DFT results

RPBE predicts that the (0001) surface plane of Li₃Ba₄SiP₂ in R3m (remark: on the first side of (0001), nearest to Si) has a transition-state energy for splitting N2 in RPBE of 0.87 eV and an energy of N2's fragments side by side in RPBE of -1.37 eV.